Calculated properties

r2SCAN on r2SCAN+rVV10 geometries predicts that a surface Si atom (bonded to Si and 4 Ti, and to P of the adsorbate; 0.1 Å above the adsorbate-free surface's top heavy atom) beside reacted PH3 (split into PH2 (on Si and Ti) and H (on Si and Ti)) on clean C54 TiSi$_2$(001) surface (surface coverage 0.64 nm⁻²) (remark: the thin slab distorts; the surface is metastable, as it has a lower form; other products may be lower) has a ground-state partial charge on Si from Bader analysis of -0.06 e and a net Bader charge of the core-ionized silicon atom, core-hole charge included of -0.77 e.
r2SCAN on r2SCAN+rVV10 geometries gives a Si atom (in C3H9Si; bonded to 3 C, and to O of the surface) of reacted SiMe3Cl (split into C3H9Si (on O) and Cl (on Mo)) on p(2×1)-O/Mo(110) (0.5 ML, threefold hollow) (surface coverage 0.89 nm⁻²) (remark: other products may be lower) a ground-state partial charge on Si from Bader analysis of 2.88 e, a net Bader charge of the core-ionized silicon atom, core-hole charge included of 2.19 e and a number of electrons gained by the adsorbate on core-hole formation from Bader analysis, which overestimates the charge transfer of 0.42.
r2SCAN on r2SCAN+rVV10 geometries gives a surface Si atom (bonded to F and 2 Si, and to N of the adsorbate; 1.3 Å below the adsorbate-free surface's top heavy atom) beside intact adsorbed SiMe3(NMe2) on Si(100)-(2×1), with one F on each dimer atom (coverage 0.85 per nm²) a ground-state partial charge on Si from Bader analysis of 1.26 e and a net Bader charge of the core-ionized silicon atom, core-hole charge included of 0.21 e.
r2SCAN meta-GGA gives the As-vacancy pair (As$_\text{Si}$–V$_\text{Si}$) in alpha-quartz SiO$_2$ (charge -3, atom: Si with 5 O at 1.63 to 1.83 Å, 1.8 Å from the defect) a ground-state q$_{Bader}$(Si) of 3.25 e and a Δq$_{Bader}$(Si) relative to the pristine bulk of 0.02 e.
r2SCAN on r2SCAN+rVV10 geometries predicts that a surface Si atom (bonded to 3 N, and to C of the adsorbate; 0.3 Å below the adsorbate-free surface's top heavy atom; one of 2 alike) beside intact adsorbed AlMe3 on bare (0001)-oriented β-Si$_3$N$_4$ surface (surface coverage 0.67 nm⁻²) (remark: the surface is metastable, as it has a lower form; at best metastable, as a reacted form is lower) has a ground-state partial charge on Si from Bader analysis of 2.99 e, a net Bader charge of the core-ionized silicon atom, core-hole charge included of 2.70 e and a difference between the highest and lowest initial-state Si 2p3/2 shifts of like atoms of 0.28 eV.
r2SCAN on r2SCAN+rVV10 geometries gives a surface Si atom (bonded to 3 Co and Si, and to O of the adsorbate; 0.1 Å above the adsorbate-free surface's top heavy atom) beside intact adsorbed Co(CO)3(NO) on bare CoSi2(111), ending in a Si-Co-Si trilayer (coverage 0.91 per nm²) (remark: at best metastable, as a reacted form is lower) a ground-state partial charge on Si from Bader analysis of 1.09 e and a net Bader charge of the core-ionized silicon atom, core-hole charge included of 0.32 e.
r2SCAN meta-GGA predicts that Y on Si's site in 4H-SiC (P63mc) (4H polytype, charge -1, on the Si site with 4 C at 1.88 to 1.89 Å, atom: Si with 4 C at 1.81 to 1.93 Å, 3.1 Å from the defect) has a ground-state q$_{Bader}$(Si) of 2.74 e and a Δq$_{Bader}$(Si) relative to the pristine bulk of 0.01 e.
r2SCAN on r2SCAN+rVV10 geometries gives a Si atom (in C6H18N3Si; bonded to 3 N, and to Ir of the surface) of reacted SiH(NMe2)3 (split into C6H18N3Si (on Ir) and H (on Ir)) on bare (111)-oriented iridium surface (surface coverage 0.98 nm⁻²) (remark: other products may be lower) a ground-state partial charge on Si from Bader analysis of 2.65 e, a net Bader charge of the core-ionized silicon atom, core-hole charge included of 1.98 e and a number of electrons gained by the adsorbate on core-hole formation from Bader analysis, which overestimates the charge transfer of 1.28.
r2SCAN meta-GGA gives Si at a substitutional site (Si$_\text{Nb}$) in Nb (Im$\bar{3}$m, #229) a Bader charge on Si of -1.20 e, a local magnetic moment on Si of 0.0 μ_B, a V$_{rel}$ of -5.7 Å^3 and a minimum Si-Nb distance of 2.84 Å.
r2SCAN on r2SCAN+rVV10 geometries gives a Si atom (bonded to 2 H, and to 2 Cu of the surface) of intact adsorbed SiH2I2 on bare (111)-oriented copper surface (surface coverage 1.14 nm⁻²) (remark: partly dissociated, with a bond stretched by over 18%; at best metastable, as a reacted form is lower) a ground-state partial charge on Si from Bader analysis of 1.53 e, a net Bader charge of the core-ionized silicon atom, core-hole charge included of 0.71 e and a number of electrons gained by the adsorbate on core-hole formation from Bader analysis, which overestimates the charge transfer of 1.07.
r2SCAN meta-GGA gives N on O's site next to N on O's site in Si2N2O (Cmc21) (charge 0, atom: Si with 4 N at 1.70 to 1.74 Å, 1.7 Å from the defect) a ground-state q$_{Bader}$(Si) of 3.08 e and a Δq$_{Bader}$(Si) relative to the pristine bulk of -0.05 e.
r2SCAN on r2SCAN+rVV10 geometries predicts that a Si atom (in C4H12NSi; bonded to 2 H and N, and to O of the surface) of the adsorbed product of the step O-H* + SiH2(NEt2)2 → O-SiH2(NEt2)* + HNEt2 on OH-terminated m-ZrO$_2$($\bar{1}$11) (4.5 bridging OH nm⁻²) (surface coverage 0.75 nm⁻²) (remark: the product may have lower forms) has a ground-state partial charge on Si from Bader analysis of 2.88 e, a net Bader charge of the core-ionized silicon atom, core-hole charge included of 2.46 e and a number of electrons gained by the adsorbate on core-hole formation from Bader analysis, which overestimates the charge transfer of 0.30.
r2SCAN meta-GGA gives Si on Sc's site at the superlattice intrinsic stacking fault on (111) in Al$_3$Sc (Pm$\bar{3}$m, #221) (R = 1/3[$\bar{1}$$\bar{1}$2]) a QTAIM charge of Si in the site adjacent to the fault plane of -1.29 e, a d$_{min}$(Si–X) at the site nearest the fault plane, X = any neighboring atom of 2.708 Å, a Bader charge on Si in the bulk-like region far from the fault of -1.33 e, a Si nearest-neighbour distance far from the fault plane of 2.652 Å and a defect relaxation volume away from the fault, in the bulk-like region of -1.8 Å^3.
r2SCAN on r2SCAN+rVV10 geometries gives a Si atom (in ISi; bonded to I, and to O and Ru of the surface) of reacted SiI4 (split into ISi (on O and Ru) and 3 × I (on Ru)) on Ru(0001), with a quarter layer of O in hcp hollows (2×2) (coverage 0.99 per nm²) (remark: other products may be lower) a ground-state partial charge on Si from Bader analysis of 1.68 e, a net Bader charge of the core-ionized silicon atom, core-hole charge included of 0.99 e and a number of electrons gained by the adsorbate on core-hole formation from Bader analysis, which overestimates the charge transfer of 1.35.
r2SCAN meta-GGA predicts that Si migration by the vacancy mechanism in TiB2 (P6/mmm) (on Ti's site, paired with a vacancy of Ti) has a Q$_{Bader}$(Si), lowest-energy state of 1.86 e, a μ(Si) in the lowest-energy state of 0.0 μ_B, a ground-state relaxation volume of -0.8 Å^3 and a shortest Si–B interatomic distance in the most stable configuration of 2.03 Å.
r2SCAN on r2SCAN+rVV10 geometries predicts that a surface Si atom (bonded to 3 Si and Ge, and to Al of the adsorbate; 1.8 Å below the adsorbate-free surface's top heavy atom) beside reacted AlMe3 (split into C2H6Al (on Ge and Si) and CH3 (on Si)) on bare Si$_{0.5}$Ge$_{0.5}$(100) in the p(2×2) buckled-dimer reconstruction (surface coverage 0.82 nm⁻²) (remark: one random arrangement of the alloy; other products may be lower) has a ground-state partial charge on Si from Bader analysis of -0.47 e and a net Bader charge of the core-ionized silicon atom, core-hole charge included of -1.44 e.